DFT results

Sc substituting for Al at the Σ5 (210)[001] symmetric tilt grain boundary in L12 Al3Sc, with 0.89 solute atoms per square nanometre / RPBE (remark: not checked against measurements) / segregation energy from the same sort of site in bulk Al3Sc (negative if bound) (most stable site) -0.52 eV